DFT results

SiO₂ (amorphous), one HF molecule, at one cell's bottleneck, in a ring of 9 Si and 9 O atoms, centred 2.34 Å from the nearest atom of the undisturbed glass, closest contact H to O 1.68 Å; r2SCAN+rVV10 (remark: not checked against measurements; a learned potential made the glass); permeation activation energy EP (maximum along the most favorable pathway through the glass, measured from the free gas) -0.03 eV; percolation barrier for diffusion through the glass, measured from the deepest site 0.46 eV; zero-point vibrational energy correction to the permeation barrier height 0.08 eV
MgAl₂O₄ (amorphous), one He atom, at one cell's bottleneck, in a ring of 3 Al, 1 Mg and 4 O atoms, centred 1.67 Å from the nearest atom of the undisturbed glass, closest contact He to Al 2.06 Å; r2SCAN+rVV10 (remark: not checked against measurements; a learned potential made the glass); permeation activation energy EP (maximum along the most favorable pathway through the glass, measured from the free gas) 1.42 eV; percolation barrier for diffusion through the glass, measured from the deepest site 1.24 eV; zero-point vibrational energy correction to the permeation barrier height 0.07 eV
SnO₂ (amorphous), one N2 molecule, at one cell's bottleneck, in a ring of 6 Sn and 6 O atoms, centred 1.32 Å from the nearest atom of the undisturbed glass, closest contact N to O 2.26 Å; rev-vdW-DF2 on r2SCAN+rVV10 geometries (remark: not checked against measurements; a learned potential made the glass; bonds of the glass change; for the intact gas, which may also react with the glass; a lower path may be missing); permeation activation energy EP (maximum along the most favorable pathway through the glass, measured from the free gas) 5.42 eV; percolation barrier for diffusion through the glass, measured from the deepest site 3.08 eV
Zr₂Al₂O₇ (amorphous), one H2 molecule; r2SCAN+rVV10 (remark: not checked against measurements; a learned potential made the glass; for the intact gas, which may also react with the glass; in some cells one of the path's saddles is unconfirmed, so the barrier may be too low, or a lower path may be missing, or the gas reacts beyond the saddle, or the gas only turns or shifts at the saddle); median Ea for permeation (highest transition state on the easiest route through the glass vs. the free gas, n = 5 cells) 2.25 eV; ZPVE-corrected permeation energy barrier (top of the easiest percolation path through the glass, free gas taken as zero, median over 5 cells) 2.46 eV; median migration energy Em of 5 model cells (deepest site to the peak of the lowest-barrier path across the glass) 2.05 eV; ZPE-corrected diffusion barrier (highest point on the lowest-barrier path through the glass, relative to the most stable site, median of 5 cells) 2.07 eV